DFT results

We ran ωB97M-V/SMD//B3LYP-D4 on the second transition state in the aqueous cleavage of the Si-P bond of SiH2(OH)-PH2 (a cluster model of phosphorus-doped silicon) by HF (3 further explicit waters, etchant at 1 mol/L, associative path; at this point: Si-P breaks and H transfer) and found that its Wiberg bond order (WBO) of the silicon–phosphorus bond to the leaving group is 0.60, its intrinsic atomic orbital (IAO) charge on the Si center is 1.22 e and its net atomic charge of the leaving P from IAO population analysis is -0.15 e.
We ran ωB97M-V/SMD//B3LYP-D4 on the first transition state in the aqueous oxidation of the Si-P bond of SiH2(OH)-PH2 (a cluster model of phosphorus-doped silicon) by peracetic acid (3 further explicit waters, etchant at 1 mol/L, multistep oxidation; at this point: P-O forms and O-O breaks) and found that its Wiberg bond order (WBO) of the silicon–phosphorus bond to the leaving group is 0.91, its intrinsic atomic orbital (IAO) charge on the Si center is 1.02 e and its net atomic charge of the leaving P from IAO population analysis is -0.03 e.